Simulation summary

Calculations on interstitial C at the (110) twin boundary in MnP-type NiSi (one solute atom per 0.68 nm²) with RPBE (remark: not checked against measurements) yield an E_seg,min (bulk interstitial reference in NiSi, negative = bound) of -0.67 eV.